Computed values

- Ru(0001), with a full layer of H in fcc hollows, surface Ru atom (bonded to 4 H and 9 Ru; 0.1 Å above the adsorbate-free surface's top heavy atom) beside reacted Cl2 (split into 2 × Cl (on Ru)), coverage 0.99 per nm²: r2SCAN ΔSCF on r2SCAN+rVV10 geometries (remark: other products may be lower) Ru 3d5/2 core-level binding energy relative to E_F (calibrated against one experimental peak) 279.96 eV, Ru 3d5/2 relative binding energy (substrate line set to zero) -0.03 eV, initial-state contribution to the Ru 3d5/2 core-level shift relative to the substrate peak -0.15 eV, ΔBE_final(Ru 3d5/2) vs. substrate peak 0.12 eV
- clean RuAl(110) surface, surface Ru atom (bonded to H, 6 Al and 4 Ru; level with the adsorbate-free surface's top heavy atom) beside reacted HCOOH (split into CHO2 (on Al and Ru) and H (on Ru)), coverage 1.00 per nm²: PBEsol ΔSCF on r2SCAN+rVV10 geometries (remark: its lab check passed, but had no case like this; its calibration, in a metal, may not carry over; other products may be lower) Ru 3d5/2 core-level binding energy relative to E_F (calibrated against one experimental peak) 278.61 eV